Nb2C (niobium subcarbide) in P-3m1, No. 164, (10-10) surface, Nb-terminated, with C beneath
functional: r2SCAN
specific surface energy: 3.26 J/m^2

HP-Bi2O3 in P31c, (10-10) surface, ending in O over O
functional: r2SCAN
specific surface energy: 0.41 J/m^2

Ca2Ta2O7 (calcium pyrotantalate) in C2/m, No. 12, (110) surface, O-terminated, with O and Ca beneath
functional: r2SCAN
specific surface energy: 0.87 J/m^2

tetragonal thallium monosulfide(110) surface in I4/mcm, No. 140, terminated by a half-occupied layer of Tl, with S beneath
functional: r²SCAN+rVV10
specific surface energy: 0.32 J/m^2

SeSr4Te3(10-1) surface in P2/c, No. 13, SeSr4Te3-terminated, with SeSr4Te3 beneath
functional: r²SCAN+rVV10
specific surface energy: 0.44 J/m^2

delta-tungsten mononitride(0001) surface in P-6m2, No. 187, terminated by a half-occupied layer of N, with W beneath
functional: r2SCAN
specific surface energy: 0.86 J/m^2

AsCuHfSi(100) surface in P4/nmm, No. 129, AsCuHfSi-terminated, with AsCuHfSi beneath
functional: r2SCAN
specific surface energy: 1.80 J/m^2

Ca19In8N7 in Fm-3m, (100) surface, ending in In4N over 5 Ca
functional: r2SCAN
specific surface energy: 0.77 J/m^2

cubic NiP2 in Pa-3, (111) surface, ending in 3 P over P
functional: r2SCAN
specific surface energy: 1.43 J/m^2

HoD3-type samarium trihydride(0001) surface, terminated by 3 H, with H beneath
functional: r2SCAN
specific surface energy: 0.59 J/m^2

Ba5Ag2 in C2/c, (110) surface, ending in Ba over Ag
functional: r2SCAN
specific surface energy: 0.43 J/m^2

fluorite hafnium dioxide(111) surface, O-terminated, with Hf beneath
functional: r2SCAN
specific surface energy: 1.10 J/m^2